First-principles data

| Formula | Case | Theory | Remark | Cd 3d BE shift vs. pristine crystal [eV] | Initial-state Cd 3d binding-energy shift with respect to the pristine crystal [eV] | Screening contribution to the Cd 3d binding-energy shift with respect to the pristine crystal [eV] |
|---|---|---|---|---|---|---|
| sphalerite-type cadmium telluride | complex formed by a F substitutional on Te and a vacant Cd site, charge +1, atom: Cd with 1 F at 2.20 Å and 3 Te at 2.80 to 2.92 Å, 2.2 Å from the defect | r²SCAN ΔSCF | such values missed their lab check, which had only other elements | 0.24 | 0.01 | 0.23 |